Calculated properties

HI* → H* + I* on Cl-precovered Ir(111) (7.8 Cl/nm²), 1.03 nm² cell by optB88-vdW//rev-vdW-DF2 (remark: not checked against measurements; the layer rearranges into a higher form than its reference, and a lower one may exist; the search may have missed a lower arrangement of the layer) -> ΔE<sub>r</sub> (each adsorbed species calculated separately) -0.76 eV
α-cristobalite SiO2(101) with 4.9 single silanols per nm², reaction O-SiMe(NMe2)2* + H2O → O-SiMe(NMe2)(OH)* + HNMe2 (co-reactant's ligand exchange; following O-H* + SiMe(NMe2)3 → O-SiMe(NMe2)2* + HNMe2; the grafted Si is bonded to one O of the surface), 1.63 nm² cell by r2SCAN+rVV10 (remark: not checked against measurements; the by-product is still bonded) -> reaction energy ΔE<sub>r</sub> before product desorption, referenced to the separated reactants 0.06 eV
H-terminated Si(100)-(2×1) (one H per dimer atom), etch step (*Si)2(*SiH)CH + H2O2(g) → (*Si)(*SiH)CH(OH) + *Si(OH) (H2O2 breaking the C-Si back bond; C in place of the reacting Si atom), 1.18 nm² cell by r2SCAN+rVV10 (remark: not checked against measurements) -> product energy relative to the separated reactants -2.77 eV
reaction Mo(cyclo[CCHCHCHCH])(Cp)* → Mo(Cp)* + cyclo[CCHCHCHCH]* on Mo/Si-terminated tetragonal MoSi2(110) by optB88-vdW//rev-vdW-DF2 (remark: this method puts whole depositions too far uphill; an adsorbate's ring lies on the surface, and has nearly left its metal) -> ΔE<sub>r</sub> (each adsorbed species calculated separately) 0.21 eV
dissociation of adsorbed HCHO into adsorbed CH<sub>2</sub> and O on F-precovered Ru(0001) (11.8 F atoms per nm²), 1.02 nm² cell by optB88-vdW//rev-vdW-DF2 (remark: not checked against measurements) -> ΔE<sub>r</sub> (each adsorbed species calculated separately) 0.82 eV
CCO* dissociation into CO* and C* on Rh(100) by RPBE//rev-vdW-DF2 (remark: not checked against measurements) -> ΔE<sub>r</sub> (each adsorbed species calculated separately) -0.99 eV
cleavage of hydrogen from surface-bound Ni(C<sub>2</sub>H<sub>5</sub>)Cl, with Ni(C<sub>2</sub>H<sub>4</sub>)Cl and H both staying adsorbed, on NiAl(100) terminated by aluminum by RPBE//rev-vdW-DF2 (remark: this method puts whole depositions too far uphill) -> ΔE<sub>r</sub> (each adsorbed species calculated separately) -0.19 eV
Al(CH<sub>3</sub>)<sub>2</sub>Cl<sub>2</sub>_ads + Cu_ads → Al(CH<sub>3</sub>)Cl<sub>2</sub>_ads + Cu(CH<sub>3</sub>)_ads on the η2-CuAl(001) surface (axes b < c < a) terminated by both Al and Cu by optB88-vdW//rev-vdW-DF2 (remark: this method puts whole depositions too far uphill) -> ΔE<sub>r</sub> (each adsorbed species calculated separately) -0.50 eV